Simulation summary

- InGaAl2O6 (Cm), Cd substituting for In, 25% Cd: DFT (PBE) total spin moment per cell 1 Bohr magnetons, highest spin moment of any atom 0.110 Bohr magnetons
- ordered Zr0.5Ti0.5Si2(010) (Amm2), 3.6 Å slab: DFT-LDA E_vac − E_F 4.29 eV
- Ge2Bi2Te5 (Cm): r2SCAN meta-GGA (remark: doubtful: the k-mesh, or the interpolation on it, may be too coarse) unit-cell edge length a 13.84 Å, b 6.074 Å, length of lattice vector c 9.790 Å, mass density 6.582 g cm⁻³, mean nearest-neighbour distance 2.847 Å, avg. distance from Bi to its 6 NNs 3.159 Å; vs measured: Ge2Bi2Te5 (trigonal, P-3m1): density 7.17 g/cm³ (293 K, from X-ray cell)
- CoNi2Cu2 (I4/mmm): EAM (force field) (remark: without LO-TO splitting) highest Γ-point phonon frequency 292 1/cm
- ordered Hf0.5Zr0.25Ti0.25O2 (C2/m), neutral Ti on the Hf site, 36-atom host supercell: DFT (PBE) calculated width of the largest electronic gap close to E_F 2.500 eV, calculated E_gap (HOMO-LUMO) 2.500 eV
- SrTiGeO5 (P21/c), neutral Sr vacancy, 32-atom cell: r2SCAN meta-GGA calculated width of the largest electronic gap close to E_F 2.401 eV, calculated E_gap (HOMO-LUMO) 0.824 eV
- Y3ScB8 (P6/mmm): DFT (PBEsol) D(E) averaged from about 0.4 eV below to about 0.4 eV above E_F 0.337 states/eV per atom, enthalpy of mixing ΔH_mix from the P6/mmm end members YB2 and ScB2 20.52 meV atom⁻¹
- ordered Mg0.5Zn0.5O (P3m1), neutral Mg on the Zn site, pure-element reservoirs, 36-atom supercell: DFT (PBE) (remark: doubtful: it includes the strain energy of another functional's geometry) defect formation enthalpy ΔH_f -2.22 eV
- beta-SiC(110), 6.2 Å film with H-terminated surfaces: HSE06@PBE conduction band minimum below the vacuum level 2.33 eV
- orthorhombic PdSe2: r2SCAN+rVV10 D(E) averaged from about 0.4 eV below to about 0.4 eV above E_F 0.569 states/eV per atom
- SnSi3C4 (P3m1), (11-20) surface, 6.4 Å film: DFT (PBEsol) conduction band minimum below the vacuum level 4.56 eV
- γ-HMnO2 (P2_1/c), N atom occupying an O lattice site (3-fold site), 1 of 16 replaced: DFT-LDA (remark: doubtful: it includes the strain energy of another functional's geometry) energy of substitution 2.62 eV
- Sn3S2Se4 (R3), isolated sheet, 1-layer slab: PBE+D3(BJ) cleaving energy 0.35 J/m²
- NiPtSi2(100) (Pmn2_1), 8.8 Å slab: DFT (PBE) E_vac − E_F 4.88 eV
- Fe2AsI (P4mm), sheet, 4 layers: DFT-LDA (remark: doubtful) E_vac − E_F 5.26 eV
- cubic AlP(110), 7.7 Å slab: DFT-LDA conduction band minimum below the vacuum level 4.60 eV
- GaN (Cmc2_1), Zn atom occupying a Ga lattice site, 1-in-16 doping, with -1.2% equibiaxial strain parallel to (11-20): DFT (PBEsol) energy of substitution 2.50 eV
- Ga3Pt2 (P-3m1): r2SCAN meta-GGA D(E) averaged from about 0.2 eV below to about 0.2 eV above E_F 0.227 states/eV per atom
- hexagonal InN, Ti atom occupying an In lattice site, 1 of 18 replaced: PET-OMat-S (machine-learned potential) energy of substitution -3.12 eV
- Ca4PBiO (I4mm): DFT (PBE) unit-cell edge length a 4.607 Å, length of lattice vector c 16.34 Å
- ordered Sn0.5Si0.5O2 (I4_1md): DFT (PBEsol) enthalpy of formation -2.17 eV/atom
- ordered Si0.5Ge0.25Sn0.25 (P-4m2), neutral Sn on the Si site, (001) biaxial strain ε = +2.4%, 32-atom cell, relative to the pure elements: DFT-LDA defect formation enthalpy ΔH_f -0.07 eV
- ZnCuNiTi (P4mm): DFT (PBEsol) calculated energy band gap 0.00 eV
- AuNa2KO2(001) (Pnnm), 5.9 Å slab: DFT (PBE) ionization energy 3.19 eV